Computed values

Within r2SCAN+rVV10 with HSE06 band edges, the barium hexafluorostannate (01-12) [R-3]/CaPtO3 (010) [Cmcm] heterojunction is found to have a valence band discontinuity ΔE_v (positive if higher in BaSnF6) of -4.00 eV and a conduction band discontinuity ΔE_c (positive if higher in BaSnF6) of 0.641 eV. the magnesium fluoride (101) [P42/mnm]/gallium fluoride (11-20) [R-3c] heterojunction was studied in r2SCAN+rVV10 with HSE06 band edges, where its valence band discontinuity ΔE_v (positive if higher in MgF2) equals 0.813 eV and its conduction band discontinuity ΔE_c (positive if higher in MgF2) equals 2.68 eV. Within r2SCAN+rVV10 with HSE06 band edges, the copper aluminum diselenide (110) [I-42d]/copper tantalum sulfide (110) [P-43m] heterojunction is found to have a valence band discontinuity ΔE_v (positive if higher in CuAlSe2) of 0.0860 eV and a conduction band discontinuity ΔE_c (positive if higher in CuAlSe2) of -0.451 eV. Within r2SCAN+rVV10 with HSE06 band edges, the rubidium fluoride (100) [Fm-3m]/strontium titanate (110) [Pm-3m] heterojunction, fit 3 is found to have a valence band discontinuity ΔE_v (positive if higher in RbF) of -2.82 eV and a conduction band discontinuity ΔE_c (positive if higher in RbF) of 1.59 eV. Within r2SCAN+rVV10 with HSE06 band edges, Fm-3m SrS(100) on P42/mnm GeO2(100) is found to have a valence band discontinuity ΔE_v (positive if higher in SrS) of 1.34 eV and a conduction band discontinuity ΔE_c (positive if higher in SrS) of 1.01 eV. the Ag2SiS3 (001) [P21/c]/beryllium sulfide (100) [F-43m] heterojunction was studied in r2SCAN+rVV10 with HSE06 band edges, where its valence band discontinuity ΔE_v (positive if higher in Ag2SiS3) equals 0.0615 eV and its conduction band discontinuity ΔE_c (positive if higher in Ag2SiS3) equals -1.51 eV. Fm-3m BaTe(100) on Fm-3m SrTe(100) was studied in r2SCAN+rVV10 with HSE06 band edges, where its valence band discontinuity ΔE_v (positive if higher in BaTe) equals 0.0972 eV and its conduction band discontinuity ΔE_c (positive if higher in BaTe) equals -0.0569 eV. Within r2SCAN+rVV10 with HSE06 band edges, Fm-3m RbF(100) on I-42m Cu2ZnGeSe4(001) is found to have a valence band discontinuity ΔE_v (positive if higher in RbF) of -4.17 eV and a conduction band discontinuity ΔE_c (positive if higher in RbF) of 2.78 eV.